First-principles data

cubic ordered Rb0.5K0.5F (space group Fm-3m) by AFQMC → average volume per atom 18 Å³ per atom
IrPdGeSi (space group Pmn21) by PET-OMat-S (machine-learned potential) → average volume per atom 16 Å³ per atom